DFT results

We ran MS-PBEl on the point defect V_Sn^× (site 2 of 2) in Ag12InSn3 [#123] (32-atom cell) (remark: doubtful) and found that its average DOS within approximately ±0.4 eV of the Fermi level is 0.318 states/eV per atom. We ran vdW-DF2 on N substituting for C (next to 4 Sn) in GeSiCSn [Pmm2] (1 in 8) and found that its average DOS within approximately ±0.4 eV of the Fermi level is 0.194 states/eV per atom. When the point defect C_i^× in Zr4InSiC2 [#187] (32-atom cell) is calculated with optPBE-vdW, the average DOS within approximately ±0.4 eV of the Fermi level is 0.356 states/eV per atom. We ran SOGGA on a neutral Sn vacancy (7-fold site) in Rh3Sn7 [Im-3m] (40-atom cell) and found that its average DOS within approximately ±0.4 eV of the Fermi level is 0.386 states/eV per atom. When the point defect Ir_Cu in Mg2NiCu [#225] (1 in 8) is calculated with DFT (r2SCAN), the average DOS within approximately ±0.4 eV of the Fermi level is 0.442 states/eV per atom. When LaMo11Ir4 [#1] (far pair) is calculated with DFT (r2SCAN) (remark: doubtful: the cells may differ in a second way, such as a distortion that only some of them made, so their differences needn't come from the stated change), the average DOS within approximately ±0.4 eV of the Fermi level is 0.948 states/eV per atom and the E_int of the pair (< 0 for attraction) is -0.738 eV. When the point defect V_Ag^× in Ag2CuTiS4 [#121] (40-atom cell) is calculated with hybrid DFT (HSE06) (remark: doubtful: the average over energy may be far from the value at the Fermi level itself, and can even change the other way), the average DOS within approximately ±0.4 eV of the Fermi level is 0.470 states/eV per atom. We ran OFR2 on the point defect Pd_Al^× (4-fold site) in La2Pd4InAl3 [#21] (30-atom cell) and found that its average DOS within approximately ±0.4 eV of the Fermi level is 0.660 states/eV per atom. When PdAsO4 [#109] is calculated with DFT-PBEsol, the average DOS within approximately ±0.4 eV of the Fermi level is 0.328 states/eV per atom. We ran DFT-PBEsol on the point defect H_i^× in Mg14YSn [#187] (32-atom cell) and found that its average DOS within approximately ±0.4 eV of the Fermi level is 0.487 states/eV per atom. We ran DFT-PBEsol on the point defect V_O^× (site 2 of 2) in SrYCr2O8 [#119] (36-atom cell) and found that its average DOS within approximately ±0.4 eV of the Fermi level is 0.467 states/eV per atom, its spin polarization around the Fermi energy is 69.23 % and its total spin moment m_s of the cell is 4.944 μ_B. When Sc2Mn3Fe [#194] is calculated with HSE12, the average DOS within approximately ±0.4 eV of the Fermi level is 0.489 states/eV per atom, the spin polarization around the Fermi energy is -6.48 % and the maximum site-projected spin moment is 2.833 μ_B.